DFT results

gas-phase electron-impact dissociative ionization e + IrBr(CO) → Ir(CO)⁺ + Br + 2e | PBE0-D3(BJ)//ωB97X-D3(BJ) (remark: not checked against measurements) | minimum energy thermochemically required for the reaction at 0 K 11.55 eV
gas-phase electron-impact dissociative ionization e + GaCl3(OH2) → GaCl2(OH2)⁺ + Cl + 2e | B2GP-PLYP-D3(BJ)//ωB97X-D3(BJ) (remark: not checked against measurements) | minimum energy thermochemically required for the reaction at 0 K 11.25 eV
gas-phase I⁺ formation via e⁻ + CrI → Cr + I⁺ + 2e⁻ | ωB97M-V//ωB97X-D3(BJ) (remark: not checked against measurements; includes a large, rough spin-orbit shift) | minimum energy thermochemically required for the reaction at 0 K 12.97 eV
gas-phase dissociative electron attachment e⁻ + MoPhCl5 → MoCl5⁻ + Ph | PBE0-D3(BJ)//ωB97X-D3(BJ) (remark: not checked against measurements) | minimum energy thermochemically required for the reaction at 0 K -3.36 eV